First-principles data

With PBEsol, we obtain for the band of the Ir-H stretch of IrH bonded to 9 Ir and Si (one mode per cell) at the reacting site before the step SiH2Cl* → SiH2* + Cl* (earlier: SiH2Cl2 dissociates at its bond to Cl) on uncovered (111) face of iridium (cell covering 1.0 square nanometres) (remark: not checked against measurements; one H had left the Si atom beforehand, which the equation doesn't show) an infrared intensity per cell for polarization perpendicular to the surface of 0.2 km/mol. With r2SCAN on HSE06 geometries, we obtain for Si_{Hf}-B_{Si} in tetragonal HfO₄Si (space group I4₁/amd, tetragonal) (charge 0, spin 1/2, about C1 symmetry, nucleus: O with 2 Si at 1.67 to 1.86 Å and 1 Hf at 2.24 Å, 2.48 Å from the atom with the most spin) (remark: a lower, rearranged state exists) an eQV_zz/h at the ¹⁷O nucleus of 4.15 MHz and a spin-up minus spin-down electron count in the atom's Voronoi cell of 0.041 electrons. Calculations on the reaction O-H* + AlHMe2 → O-AlMe2* + H2 (first ligand exchange) on hydroxylated m-HfO₂(1̄11) slab carrying 2.3 terminal OH and 2.3 bridging OH groups per square nanometre (calculated in a cell of 1.31 square nanometers) with transition-state theory on r2SCAN+rVV10 (remark: this method missed its lab check on barriers) yield a base-10 logarithm of the forward reaction rate constant (s⁻¹) from the adsorbed complex at 100 °C of 2.7, a base-10 logarithm of the forward reaction rate constant (s⁻¹) from the adsorbed complex at 200 °C of 5.0, a base-10 logarithm of the forward reaction rate constant (s⁻¹) from the adsorbed complex at 300 °C of 6.5 and a base-10 logarithm of the forward reaction rate constant (s⁻¹) from the adsorbed complex at 400 °C of 7.6. Calculations on an O atom (neighbours Zn at 1.94 Å (which has 3 O), Zn at 1.95 Å (4 O), Zn at 1.98 Å (4 O), Zn at 2.02 Å (4 O); 2.9 Å from the defect) at an O vacancy holding one H (charge 0; as H on metal; the missing O was bonded to 1 Ga and 2 Zn; nearest metals Ga at 1.6 Å, Zn at 1.9 Å, Zn at 1.9 Å, Zn at 2.9 Å and Ga at 3.2 Å) in amorphous gallium-zinc oxide (1:5 Ga:Zn) with LAK on r2SCAN geometries (remark: a learned potential made the glass; it may ionize in a larger cell; this form is never the stable one in HSE06) yield a s contribution to the local spin moment in the PAW sphere of 0.006 electrons and a p-orbital spin population in the atom's PAW sphere of 0.057 electrons. With r2SCAN with semicore states, we obtain for a Ga atom (bonded to 4 O at 1.83 to 1.88 Å) (the lower in coupling of 2 such) in a-In–Ga–Zn–O with cation ratio In:Ga:Zn = 2:3:1 (undefected host, quenched structure no. 8) (remark: such values missed their lab check; a learned potential made the glass) a ⁷¹Ga quadrupole coupling C_Q (eQV_zz/h) of -8.4 MHz. With RPBE ΔSCF on r2SCAN+rVV10 geometries, we obtain for a surface Ta atom (bonded to 5 N, and to Cl of the adsorbate; 0.6 Å below the adsorbate-free surface's top heavy atom) beside reacted SiCl2 (split into ClSi (on N and Ta) and Cl (on Ta)) on clean, distorted cubic TaN(100) surface (surface concentration Γ = 0.65 nm⁻²) (remark: its lab check passed, but had no case like this; the thin slab distorts; the surface is metastable, as it has a lower form; includes a rearrangement of the slab; the slab is probably too thin, so it may be 0.4 eV off; its calibration, in a metal, may not carry over; other products may be lower) a Ta 4f7/2 core-level binding energy (CLBE, Fermi-level reference, aligned to one measured peak) of 24.15 eV. With optB88-vdW//rev-vdW-DF2, we obtain for the reaction SiClCH₃* → CH₃* + SiCl* on Si/Ti-terminated C54-TiSi₂(131) (axes a < b < c) (remark: not checked against measurements) a reaction energy with each species adsorbed separately of 0.17 eV. With PBEsol, we obtain for In at the Σ7 (321)[-111] symmetric tilt grain boundary in bcc Mo (one solute atom per 0.93 nm²) (remark: only its sign in r2SCAN was checked against measurements) a Δ(2γ_int) per solute atom in the Rice-Wang model, solute in the as-cleaved position (negative = embrittling) of -1.08 eV. Calculations on the Al_3 cluster on a 1T-SnS₂ monolayer (putative global minimum, unreacted with the surface) with r2SCAN+rVV10 (remark: this method missed its lab check; the intact adatom is only metastable; rests on an intact structure that is metastable against reacting with the surface) yield a per-atom dissociation energy of the supported cluster into isolated adatoms of 0.34 eV and an adatom detachment energy (one atom, final state an isolated adatom) of 0.87 eV. Calculations on Mg_{Ti}-Mg_{Ti} in rutile O₂Ti (spin-1/2 center with charge -1 and roughly C1 symmetry) with r2SCAN on HSE06 geometries (remark: this charge is never the stable one) yield a N↑ − N↓ summed over all Mg atoms of 0.01 electrons, a N↑ − N↓ summed over all O atoms of 1.02 electrons and a N↑ − N↓ summed over all Ti atoms of -0.02 electrons. With r2SCAN, we obtain for an ordered substitutional alloy with Mg occupying 1/8 of the In sites in InP (space group F4̄3m, cubic) (In₇MgP₈ (F4̄3m), uncharged cell, stretched in the [111] direction with all other strains free to relax) a transverse strain perpendicular to the loading direction and to [11̄0] at 1% tensile strain of -0.3 %, a transverse strain perpendicular to the loading direction and to [11̄0] at 2.5% tensile strain of -0.7 %, a transverse strain perpendicular to the loading direction and to [11̄0] at 5% tensile strain of -1.3 %, a transverse strain perpendicular to the loading direction and to [11̄0] at 7.5% tensile strain of -1.9 %, a transverse strain perpendicular to the loading direction and to [11̄0] at 10% tensile strain of -2.3 % and a transverse strain perpendicular to the loading direction and to [11̄0] at 12.5% tensile strain of -2.5 %. Calculations on an O atom (bonded to 2 Ga and 1 Zn; 2.82 Å from the defect) at an O vacancy holding one H (charge +1; as H on metal; the missing O was bonded to 2 Ga and 2 Zn; nearest metals Zn at 1.9 Å, Ga at 1.9 Å, Zn at 2.4 Å, Ga at 2.4 Å and Zn at 3.4 Å) in amorphous Ga-Zn oxide (Ga:Zn = 2:1) with HSE06 on r2SCAN geometries (remark: such values missed their lab check; a learned potential made the glass) yield a ¹⁷O QCC (C_Q) of 5.40 MHz. Calculations on a single Cu adatom at an A step (with a square microfacet) of Au(111) with transition-state theory on PBEsol with r2SCAN+rVV10's prefactor (remark: the same calculation in r2SCAN+rVV10 missed its lab check on barriers; the prefactor is assumed, and may be tenfold off) yield a Γex per path for step descent at 25 °C of 5.9e+08 s⁻¹, a Γex per path for step descent at 100 °C of 3.1e+09 s⁻¹, a Γex per path for step descent at 250 °C of 2.1e+10 s⁻¹ and a Γex per path for step descent at 400 °C of 6e+10 s⁻¹. Calculations on vacancy-mediated Mn diffusion in hexagonal MoP (space group P6̄m2, hexagonal) (replacing phosphorus, with a phosphorus-site vacancy as its partner) with PBEsol on r2SCAN geometries (remark: not checked against measurements; an upper bound; activation energies built on it missed their lab check) yield an Em in the (001) plane of 1.80 eV, an upper limit on the migration energy for diffusion in all three dimensions of 3.74 eV and a maximum saddle-point energy of the dopant-moving jumps, with the lowest dopant–vacancy pair as zero of 0.66 eV. With r2SCAN, we obtain for H_O in a-InNbO (In:Nb = 5:1) (remark: a learned potential made the glass; not checked against measurements; the RPA puts such levels lower in energy; single trapped electrons weren't searched, and may be lower in hybrids; some of its traps are shallow in r2SCAN, and may ionise in a larger cell) a std. dev. of the charge-state transition level ε(+1/-1) over sites of 0.29 eV and a SD of the (+1/-1) CTL over sites, with any downhill hop taken in both charge states of 0.27 eV. Calculations on the CCHCHCC* fragmentation step giving CHCC* + CHC* on an Cu(111) slab with rev-vdW-DF2 (remark: this method missed its lab check) yield a reaction barrier measured from the adsorbed reactant of 2.01 eV. Calculations on the surface step Al(CH3)2(C5H5)* → Al(CH3)(C5H5)* + CH₃* on RuAl(110), Al/Ru-terminated with harmonic transition-state theory on RPBE//rev-vdW-DF2 (remark: no saddle was found on the path) yield a log₁₀ of the surface reaction probability per collision from the gas phase at 300 °C of 0.0. Calculations on a Ta atom (bonded to 5 N at 1.97 to 2.53 Å; 2.0 Å from the defect's centre; in the electrode's outer plane) at an O vacancy (2.0 Å into the monoclinic HfO2(001) from the electrode's outer plane) in a stack of m-HfO₂(001) between two TaN(001) contacts with LAK ΔSCF on r2SCAN geometries (remark: atoms' shifts narrowly missed their lab check; one small model of the interface; the stack has a lower, rebuilt form; atoms move off their sites) yield an EB^F(Ta 4f, solid) − EB^V(Ta 4f, TaF₅ gas) of -11.51 eV and a Ta 4f core-level shift relative to the mean binding energy inside the defect-free electrode of 0.35 eV. Calculations on the reaction PH* → H* + P* on Al-terminated Ni2Al3(10-11) with r2SCAN+rVV10//rev-vdW-DF2 (remark: the same calculation in rev-vdW-DF2 missed its lab check) yield a reaction barrier measured from the adsorbed reactant of 0.30 eV. With r2SCAN, we obtain for H_O in a-InSnO (In:Sn = 5:1) (+1 charge state, H coordinated to two In (1.84, 2.23 Å) and one Sn (2.30 Å), nearest O 2.54 Å from H) (remark: a learned potential made the glass; this method's wavenumbers just missed their lab check) a highest-frequency H vibrational mode (harmonic) of 1416 cm^-1 and a q_Bader(H) of -0.47 e. With LAK on r2SCAN geometries, we obtain for an O atom (of a hydroxyl; neighbours Ga at 1.92 Å (which has 5 O), Zn at 2.04 Å (5 O); H at 0.963 Å; 0.96 Å from the defect) at interstitial H (charge -1; as a hydroxyl; nearest metals Zn at 2.5 Å, Ga at 2.5 Å, Ga at 2.5 Å, Ga at 2.6 Å and Ga at 2.8 Å) in amorphous Ga-Zn oxide (Ga:Zn = 5:1) (remark: such values missed their lab check; a learned potential made the glass; metals trap two of the electrons; includes a lasting rearrangement of the glass) a ¹⁷O QCC (C_Q) of -7.59 MHz and a quadrupole asymmetry parameter η of 0.76. Calculations on interstitial Ta in cubic La2O3 (space group Ia-3) with HSE06 yield a nearest-neighbor Ta-O distance (charge state +5) of 1.99 angstrom, a nearest-neighbor Ta-O distance (charge state +4) of 1.99 angstrom, a nearest-neighbor Ta-O distance (charge state +3) of 2.13 angstrom, a nearest-neighbor Ta-O distance (charge state +2) of 2.24 angstrom, a nearest-neighbor Ta-O distance (charge state +1) of 2.26 angstrom and a nearest-neighbor Ta-O distance (charge state 0) of 2.32 angstrom. Calculations on an O vacancy in amorphous In-Ga-Zn oxide (In:Ga:Zn = 3:1:1) (168-atom sample no. 7) with r2SCAN (remark: a learned potential made the glass; not checked against measurements) yield an arithmetic mean of the locally relaxed energies at all O sites, relative to the lowest-energy form found, at charge +2 of 1.59 eV. With CCSD(T)//ωB97X-D3(BJ), we obtain for the gas-phase reaction SiBr₂I₂ + HI → SiBrI₃ + HBr an enthalpy of reaction at 298 K of 7.9 kJ/mol. With PBE0-D3(BJ)/SMD//B3LYP-D4 with no outer waters, we obtain for the aqueous conversion of [Fe(C2H7O7P2)(H2O)5]⁺ (octahedral, quintet, ligand bound by 1 phosphoryl O, protonated at alcohol O and phosphoryl O ×3) to [Fe(C2H7O7P2)(H2O)4]⁺ (octahedral, quintet, ligand bound by 2 phosphoryl O, protonated at alcohol O and phosphoryl O ×3) (balanced by liquid water; ligand, in any protonation state: 1-hydroxyethane-1,1-diphosphonate) (remark: not checked against measurements) a Gibbs energy change under standard-state conditions at 25 °C of -6.0 kJ/mol. Calculations on the Mn_5 cluster on α-cristobalite SiO₂(101) (2.4 OSiMe3/nm², 2.4 OH/nm²) (putative global minimum, unreacted with the surface) with PBEsol (remark: the same calculation in r2SCAN+rVV10 missed its lab check; an atom lies within the surface; may include a change of the surface itself; includes the cost of raising sunken adatoms to the surface; rests on an intact structure that is metastable against reacting with the surface) yield a per-atom dissociation energy of the supported cluster into isolated adatoms of 1.43 eV and an adatom detachment energy (one atom, final state an isolated adatom) of 2.57 eV. With DD-PBE0 on HSE06 geometries, we obtain for Ge_{Ga}-Cd_{Ga} in GaN (charge +1, spin 1/2, about C1 symmetry, nucleus: Cd with 4 N at 2.13 to 2.27 Å, part of the defect, 2.27 Å from the atom with the most spin) (remark: the isotropic part lacks core polarization) an isotropic hyperfine parameter a(¹¹¹Cd) of 388 MHz and an axial part (A∥ − a_iso)/2 of the cadmium-111 hyperfine interaction of -44.5 MHz. Calculations on the gas-phase abstraction Mo((CH3)3CN)2Cl2 + H → Mo((CH3)3CN)2Cl + HCl with transition-state theory with Eckart tunneling on ωB97M-V//ωB97X-D3(BJ) (remark: not checked against measurements; overstated, as the saddle lies below the reactants) yield a log₁₀ reaction probability per collision (100 °C, high-pressure limit) of -1.0, a log₁₀ reaction probability per collision (200 °C, high-pressure limit) of -1.3, a log₁₀ reaction probability per collision (300 °C, high-pressure limit) of -1.5 and a log₁₀ reaction probability per collision (400 °C, high-pressure limit) of -1.6. Calculations on V_{Zr}-P_{Si} in zircon-type O₄SiZr (charge 0, spin 1/2, about C1 symmetry, nucleus: O with 1 Si at 1.63 Å and 2 Zr at 2.13 to 2.33 Å, 2.76 Å from the atom with the most spin) with r2SCAN on HSE06 geometries (remark: this charge is never the stable one; the sign means little, as η is near 1) yield an eQV_zz/h at the ¹⁷O nucleus of 2.57 MHz. With rev-vdW-DF2, we obtain for the reaction Hf(N(CH3)2)2(NH2)(Cp)* → Hf(HN(CH3)2)(N(CH3)2)Cp(NH)* on Hf/N-terminated HfN(100) (remark: this method puts whole depositions too far uphill) a reaction energy with each species adsorbed separately of 0.90 eV. With r2SCAN, we obtain for Fᵢ-Be_{Si} in 4H-CSi (4H polytype, charge -1, on the Si site with 4 C at 1.89 to 1.90 Å, atom: C with 1 F at 1.46 Å and 3 Si at 1.86 to 1.88 Å, 1.5 Å from the defect) a QTAIM atomic charge of C in the ground state of -1.51 e and a defect-induced change in the Bader charge on carbon of 1.22 e. Calculations on solid Fe2(C2H4OSe2)(CO)6 (C2H4OSe2 has SMILES [Se-]COC[Se-]) (molecular crystal, space group P21, 2 formula units per primitive cell, an ordered model of a disordered crystal) with rev-vdW-DF2 (remark: this method missed its lab check on differences between like compounds; this functional's sublimation energies depend on the pseudopotentials) yield an E_sub (no ZPE or thermal corrections) of 107.1 kJ/mol, a Δ_subH at 298 K of 102.2 kJ/mol, a cohesive energy of the crystal relative to unrelaxed molecules of 108.3 kJ/mol and a negative of the intramolecular strain energy in the crystal of -1.2 kJ/mol.